[harmonic transition-state theory on RPBE//rev-vdW-DF2] surface reaction CH3N(CH2)CH2O_ads → CH3N(CH2)CH2_ads + O_ads on single-crystal Cu(111) (remark: no saddle was found on the path): log10 of the forward rate constant in s⁻¹ at 200 °C = 7.6, log10 of the forward rate constant in s⁻¹ at 300 °C = 8.7, log10 of the forward rate constant in s⁻¹ at 400 °C = 9.5, base-10 logarithm of the per-site reverse rate constant in s⁻¹ at 300 °C and unit coverages = 13.1
[harmonic transition-state theory on r2SCAN+rVV10//rev-vdW-DF2] dissociation of adsorbed CHNH into adsorbed CNH and an adsorbed H atom on Si-terminated IrSi(011) (axes b < a < c) (remark: the same calculation in rev-vdW-DF2 missed its lab check on barriers): log10 of the forward rate constant in s⁻¹ at 200 °C = 0.8, log10 of the forward rate constant in s⁻¹ at 300 °C = 3.0, log10 of the forward rate constant in s⁻¹ at 400 °C = 4.5, base-10 logarithm of the per-site reverse rate constant in s⁻¹ at 300 °C and unit coverages = 6.0
[harmonic transition-state theory on rev-vdW-DF2] iodine transfer from adsorbed SiH2I2 to the Si-terminated (10-11) surface of hexagonal MoSi2 to form adsorbed SiH2I (remark: this method missed its lab check on barriers; the surface itself rearranges): log10 of the forward rate constant in s⁻¹ at 200 °C = 8.9, log10 of the forward rate constant in s⁻¹ at 300 °C = 9.6, log10 of the forward rate constant in s⁻¹ at 400 °C = 10.0, base-10 logarithm of the per-site reverse rate constant in s⁻¹ at 300 °C and unit coverages = -2.1, log10 of the reactive uptake coefficient per gas-surface collision at T = 300 °C = -2.0
[harmonic transition-state theory on optB88-vdW//rev-vdW-DF2] surface reaction CH3CH2CH2CH2_ads → CH3CH2CH2CH_ads + H_ads on single-crystal Co(0001) (remark: the same calculation in rev-vdW-DF2 missed its lab check on barriers): log10 of the forward rate constant in s⁻¹ at 200 °C = 8.6, log10 of the forward rate constant in s⁻¹ at 300 °C = 9.4, log10 of the forward rate constant in s⁻¹ at 400 °C = 10.0, base-10 logarithm of the per-site reverse rate constant in s⁻¹ at 300 °C and unit coverages = 7.7
[harmonic transition-state theory on r2SCAN+rVV10//rev-vdW-DF2] surface reaction N(CH3)3_ads → CH3N(CH2)CH3_ads + H_ads on single-crystal W(110) (remark: the same calculation in rev-vdW-DF2 missed its lab check on barriers): log10 of the forward rate constant in s⁻¹ at 200 °C = 8.1, log10 of the forward rate constant in s⁻¹ at 300 °C = 8.9, log10 of the forward rate constant in s⁻¹ at 400 °C = 9.4, base-10 logarithm of the per-site reverse rate constant in s⁻¹ at 300 °C and unit coverages = -1.4, log10 of the reactive uptake coefficient per gas-surface collision at T = 300 °C = 0.0
[harmonic transition-state theory on optB88-vdW//rev-vdW-DF2] CCHC(C)CO* dissociation into CCHCC* and CO* on Ru(10-11) (remark: the same calculation in rev-vdW-DF2 missed its lab check on barriers): log10 of the forward rate constant in s⁻¹ at 200 °C = 8.6, log10 of the forward rate constant in s⁻¹ at 300 °C = 9.5, log10 of the forward rate constant in s⁻¹ at 400 °C = 10.1, base-10 logarithm of the per-site reverse rate constant in s⁻¹ at 300 °C and unit coverages = 3.0
[harmonic transition-state theory on RPBE//rev-vdW-DF2] CCHCH(O)CCC* dissociation into CCCCHO* and CHC* on Mo(110): log10 of the forward rate constant in s⁻¹ at 200 °C = 9.3, log10 of the forward rate constant in s⁻¹ at 300 °C = 10.0, log10 of the forward rate constant in s⁻¹ at 400 °C = 10.5, base-10 logarithm of the per-site reverse rate constant in s⁻¹ at 300 °C and unit coverages = -0.3
[harmonic transition-state theory on rev-vdW-DF2] O–P bond cleavage in adsorbed PO, leaving O* and P*, on NbSi2(10-12) with Si termination (remark: this method missed its lab check on barriers): log10 of the forward rate constant in s⁻¹ at 200 °C = 11.3, log10 of the forward rate constant in s⁻¹ at 300 °C = 11.6, log10 of the forward rate constant in s⁻¹ at 400 °C = 11.8
[harmonic transition-state theory on RPBE//rev-vdW-DF2] reaction Ti(cyclo[CCHCHCHCH])Cl3* → TiCl3* + cyclo[CCHCHCHCH]* on Al-terminated γ-TiAl(110): log10 of the forward rate constant in s⁻¹ at 200 °C = 8.1, log10 of the forward rate constant in s⁻¹ at 300 °C = 9.0, log10 of the forward rate constant in s⁻¹ at 400 °C = 9.6
[harmonic transition-state theory on rev-vdW-DF2] reaction Al(CH3CH(CH2)CH3)3* + TiCpCl3* → Al(CH3CH(CH2)CH3)3Cl* + TiCpCl2* on Al-terminated Al3Ti(110) (remark: this method missed its lab check on barriers; only an estimate, as no saddle converged): log10 k_fwd (s⁻¹ per site, unit coverages) at 200 °C = 7.3, log10 k_fwd (s⁻¹ per site, unit coverages) at 300 °C = 8.0, log10 k_fwd (s⁻¹ per site, unit coverages) at 400 °C = 8.5, base-10 logarithm of the per-site reverse rate constant in s⁻¹ at 300 °C and unit coverages = -0.1
[harmonic transition-state theory on RPBE//rev-vdW-DF2] SiHCl2_ads → SiHCl_ads + Cl_ads on silicon-terminated Mo3Si(110): log10 of the forward rate constant in s⁻¹ at 200 °C = 10.3, log10 of the forward rate constant in s⁻¹ at 300 °C = 10.6, log10 of the forward rate constant in s⁻¹ at 400 °C = 10.9, base-10 logarithm of the per-site reverse rate constant in s⁻¹ at 300 °C and unit coverages = 11.0
[harmonic transition-state theory on rev-vdW-DF2] splitting of Ta(CH3)Cl2* into TaCl2* and CH3* on the Al3Ta(110) surface with aluminum as the outermost layer (remark: this method missed its lab check on barriers): log10 of the forward rate constant in s⁻¹ at 200 °C = 7.0, log10 of the forward rate constant in s⁻¹ at 300 °C = 8.2, log10 of the forward rate constant in s⁻¹ at 400 °C = 9.0, base-10 logarithm of the per-site reverse rate constant in s⁻¹ at 300 °C and unit coverages = 7.9
[harmonic transition-state theory on RPBE//rev-vdW-DF2] bond-breaking step that turns adsorbed CH3C into adsorbed CH2C plus hydrogen adatom on Al/Rh-terminated RhAl(110): log10 of the forward rate constant in s⁻¹ at 200 °C = 3.6, log10 of the forward rate constant in s⁻¹ at 300 °C = 5.0, log10 of the forward rate constant in s⁻¹ at 400 °C = 6.0, base-10 logarithm of the per-site reverse rate constant in s⁻¹ at 300 °C and unit coverages = 7.0
[harmonic transition-state theory on RPBE//rev-vdW-DF2] reaction Cu(dmap)2* → Cu(CH3N(CH3)CH2CH(CH2)O)(dmap)* + H* on Al-terminated θ-CuAl2(001) precovered with 15.9 Al per nm², 1.83 nm² cell, dmap: 1-dimethylamino-2-propoxide (remark: an adsorbed state may be short-lived; the surface itself rearranges; only an estimate, as no saddle converged; may be too fast, as any rise to the separated fragments isn't counted): log10 of the forward rate constant in s⁻¹ at 200 °C = -14.5, log10 of the forward rate constant in s⁻¹ at 300 °C = -10.1, log10 of the forward rate constant in s⁻¹ at 400 °C = -6.9
[harmonic transition-state theory on optB88-vdW//rev-vdW-DF2] the reaction Al(CH3CH(CH2)CH3)3* + Co(tmeda)Cl2* → Al(CH3CH(CH2)CH3)3Cl* + Co(tmeda)Cl* on Al/Co-terminated CoAl(110), tmeda: tetramethylethylenediamine (remark: the same calculation in rev-vdW-DF2 missed its lab check on barriers; only an estimate, as no saddle converged): log10 k_fwd (s⁻¹ per site, unit coverages) at 200 °C = 8.3, log10 k_fwd (s⁻¹ per site, unit coverages) at 300 °C = 8.4, log10 k_fwd (s⁻¹ per site, unit coverages) at 400 °C = 8.5, base-10 logarithm of the per-site reverse rate constant in s⁻¹ at 300 °C and unit coverages = 3.6
[harmonic transition-state theory on r2SCAN+rVV10//rev-vdW-DF2] reaction Sc(Me-amd)(Cp)* → Sc(Me-amd)* + (Cp)* on Al/Sc-terminated Al3Sc(111), Me-amd: N,N'-dimethylacetamidinate (remark: the same calculation in rev-vdW-DF2 missed its lab check on barriers; DFT didn't follow the whole path): log10 of the forward rate constant in s⁻¹ at 200 °C = -3.2, log10 of the forward rate constant in s⁻¹ at 300 °C = -0.3, log10 of the forward rate constant in s⁻¹ at 400 °C = 1.7, base-10 logarithm of the per-site reverse rate constant in s⁻¹ at 300 °C and unit coverages = 6.1